* trigonal IrBaAsO6 [P312, no. 149]: r2SCAN+rVV10 magnetic moment 0.22 μB per atom
* cubic CuBC4N4 (copper(I) tetracyanoborate) [P-43m, no. 215], -1.2% equibiaxial strain in (111): PET-OMAD-S (machine-learned potential) E(ε) − E(0) 0.734 meV per atom, mean in-plane normal stress in the tension-positive convention -0.699 GPa